Simulation summary

compound; symmetry; case; theory; remark; ⁶⁷Zn quadrupolar coupling constant CQ [MHz]; Voronoi spin population of the atom [electrons]
alpha-Al₂O₃; -; Zn–C complex (Zn_{Al}–C_{O}), charge 0, spin 1/2, about C1 symmetry, nucleus: Zn with 4 O at 1.93 to 2.11 Å, part of the defect, 2.46 Å from the atom with the most spin; DD-PBE0 on HSE06 geometries; this charge is never the stable one; 19.5; 0.032
ZnO; -; Ga–Ag complex (Ga_{Zn}–Ag_{Zn}), charge +1, spin 1/2, about C1 symmetry, nucleus: Zn with 4 O at 1.96 to 1.99 Å, 3.07 Å from the atom with the most spin; DD-PBE0 on HSE06 geometries; -; -6.85; 0.005
rutile SnO2; P42/mnm; Zn on Sn's site next to Zn on Sn's site, charge -3, spin 1/2, about Cs symmetry, nucleus: Zn with 6 O at 2.05 to 2.21 Å, part of the defect, 2.21 Å from the atom with the most spin; PBEsol on HSE06 geometries; "a mean over unlike nuclei or directions; another electronic state than HSE06's"; 13.2; 0.039